formula  system  theory  remark  result
Hf at the coincidence heterointerface of Cu(111) on Si-terminated 3C-SiC(111)  one solute atom per 0.72 nm², matched at 13:9 surface cells, rotated by 13.9°, SiC strained by -1.4% and -1.4%  DFT-r2SCAN  not checked against measurements; an idealized interface, with no sites tried inside the SiC; the conductor would break within itself first; includes a transfer of charge that parted faces wouldn't have  fracture-surface segregation energy of a solute from a substitutional site in bulk Cu to the SiC fracture surface, negative if bound -0.01 eV
calcium impurity at the CSL Σ5 (310)[001] symmetric tilt boundary in fcc copper  one solute atom per 0.81 nm²  DFT-r2SCAN  not checked against measurements  free surface segregation energy E_seg (bulk Cu substitutional reference, most stable site on either fracture surface, exothermic negative) -3.05 eV
Sn at the coincidence interface of Cu(111) with two sheets of 2H-MoS2  one solute atom per 1.04 nm², matched at 19:12 surface cells, rotated by 6.6°, MoS2 strained by -0.2% and -0.2%  r2SCAN+rVV10  not checked against measurements; an idealized interface, with no sites tried inside the MoS2; includes a transfer of charge that parted faces wouldn't have  fracture-surface segregation energy of a solute from a substitutional site in bulk Cu to the MoS2 fracture surface, negative if bound 1.85 eV
Ge at the coincidence interface of Cu(111) with Ti-terminated TiN(111)  one solute atom per 0.66 nm², matched at 4:3 surface cells, rotated by 30°, TiN strained by -2.4% and -2.4%  DFT-r2SCAN  not checked against measurements; an idealized interface, with no sites tried inside the TiN; the conductor would break within itself first  fracture-surface segregation energy of a solute from a substitutional site in bulk Cu to the TiN fracture surface, negative if bound -0.84 eV
Y segregant at the O-terminated Cu(111)/SiO2(0001) coincidence interface (SiO2 as α-quartz)  one solute atom per 0.66 nm², matched at 4:1 surface cells, rotated by 0°, SiO2 strained by 2.8% and 2.8%  DFT-r2SCAN  not checked against measurements; an idealized interface, with no sites tried inside the SiO2; may depend strongly on the coverage; the conductor would break within itself first; the bare oxygen-rich face may have a lower form  free-surface segregation energy in copper, solute on the Cu fracture surface, referenced to a bulk substitutional site (negative if bound) -2.11 eV